Calculated properties

CaLaPb6 (Fm-3m); rSCAN (remark: doubtful: it includes the strain energy of another functional's geometry); energy of mixing from LaPb3 and CaPb3 in the Pm-3m structure 3.357 meV/atom